AlGa₂In₃Sb₆ (P2), neutral Al antisite on the Ga site, 24-atom cell, from the pure elements by r2SCAN -> defect formation energy -0.12 eV
(001)-oriented GaMgAs surface (C2), 22.5 Å film by PBEsol (remark: doubtful: the cells may differ in a second way, such as a distortion that only some of them made, so their differences needn't come from the stated change) -> theoretical smallest direct gap 0.344 eV
(110)-oriented AgCa₅ surface (P4/mmm), 10.7 Å film by r2SCAN -> work function 2.80 eV
PtNa₂S₂ (Cmc2₁), Cl substitutional on S (7-fold site), 1 in 12 by DD-RSH-CAM (remark: doubtful: a hybrid seldom loses a moment, so this one has probably kept a false state from its start) -> theoretical widest gap near the Fermi level 2.012 eV, theoretical gap between filled and empty levels 0.000 eV, net spin moment of the cell 0.000 μB, largest spin moment on one atom 0.000 μB
Y3Pd2 (R-3), Sc substituting for Y (10-fold site), 1 in 18 by SG4 -> density of states within about 0.4 eV of the Fermi level 1.020 states/eV per atom
(100)-oriented Pt₂CoZr surface (I4/mmm), 7.8 Å film by r2SCAN+rVV10 -> net moment 0.36 μB per atom
Ca₄PBr₅ (C2/m), Ge substitutional on P, 1 in 4 by r2SCAN+D3(BJ) -> substitution energy 2.85 eV
NiPdCa₂As₄ (Pm) by PBEsol+DMFT -> largest lasting moment of a d shell in the paramagnet 0.071 μB, largest instantaneous moment of a d shell 1.000 μB, mass enhancement of the quasiparticles 1.107
(010)-oriented Mo₃Ti surface (Cmmm), 6.7 Å film by LDA -> density of states within about 0.2 eV of the Fermi level 1.291 states/eV per atom
CrVTi₄N₆ (C2/m), neutral Cr antisite on the Ti site (site 2 of 2), 24-atom cell by HSE06 -> density of states within about 0.4 eV of the Fermi level 0.232 states/eV per atom, spin polarisation near the Fermi level -21.15 %, net spin moment of the cell 10.34 μB, largest spin moment on one atom 2.539 μB
Bi₂MnMgS₄Br₂ (C2/m), neutral vacancy on the Br sublattice, 30-atom cell, from the pure elements by MACE-MPA-0 (machine-learned potential) (remark: not the ground state) -> defect formation energy 2.12 eV
(100)-oriented MnSn₂Te₄ surface (C2/m), 13.5 Å film by r2SCAN -> work function 4.64 eV
Al₃AgY₃Ge₂ (P31m), neutral vacancy on the Ge sublattice, 27-atom cell, from the pure elements by LDA (remark: doubtful: it includes the strain energy of another functional's geometry) -> defect formation energy 2.47 eV
K6O2Se (P-31m) by MACE-MPA-0 (machine-learned potential) -> energy of formation -1.06 eV per atom
ZrNiCuAl (P-3m1), neutral Zr-on-Cu antisite, 32-atom cell, from the pure elements by BEEF-vdW (remark: doubtful: it includes the strain energy of another functional's geometry) -> defect formation energy 2.82 eV
InCu₂Pd (P4/mmm), Fe substitutional on Cu, 1 in 16 by SevenNet-0 (machine-learned potential) -> substitution energy 0.65 eV